[band alignment in G0W0 (on r2SCAN's bands)] CdZnSe2(100) surface (space group P-4m2): G₀W₀ ionisation potential (IP) = 6.76 eV, depth of the G0W0 conduction band minimum below the vacuum level at the most stable surface = 4.64 eV
[DFT-r2SCAN] BaMgP2O7 (space group P21/c): net magnetization = 0.00 μB per atom
[the study of adsorption in HSE06+D4 (starting from r2SCAN's structures)] Li5GeP3(100) surface (space group C2/c) (remark: at this coverage): adsorption energy ΔE_H calculated with HSE06+D4 = -0.10 eV, ΔE_H* − ΔE_S* at the HSE06-D4 level = 0.69 eV
[DFT-r2SCAN] Co7Ge8TaTe8 (space group P1): computed VBM–CBM gap = 0.00 eV
[the study of a defect (r2SCAN+rVV10, against HSE06's band edges)] Ge4SeS3 (space group P-1), Na_Ge center: mid-gap defect formation energy in the most favourable chemical-potential limit = 0.15 eV
[DFT-r2SCAN] Fe3CoAl4 (space group P4/mmm): maximum magnetic moment on an individual atom = 2.19 μ_B, saturation magnetization = 0.00 T, absolute spin polarisation at the Fermi level = 0.00 %, energetic preference for ferromagnetism over the lowest-lying alternative ordering = -47 meV per magnetic atom
[DFT-r2SCAN] Cu2CdGeSe3S(010) surface (space group Cm): ΔE_ads of undissociated CH4 at the r²SCAN level = -0.15 eV
[DFT-HSE06] Mg4CdAl3Cr4S16 (space group P2/m): computed VBM–CBM gap = 0.00 eV
[r2SCAN+rVV10, against HSE06's band edges] Mg2CdSeS2 (space group Cmc2_1), Cl_i center: defect donor level below the conduction band edge = 1.61 eV, acceptor ionization energy = 1.83 eV, depth ΔE of the deepest defect level from the closer of Ec and Ev = 1.61 eV
[the study of a defect (r2SCAN+rVV10, against HSE06's band edges)] MgHgZn2Se4 (space group I-42m), interstitial H: mid-gap defect formation energy in the most favourable chemical-potential limit = 1.46 eV
[DFT-r2SCAN] CuAlO2 (space group R-3m): formation energy from the elements = -2.02 eV atom⁻¹
[DFT-HSE06] GaZr4N3 (space group P6_3/mmc): computed VBM–CBM gap = 0.00 eV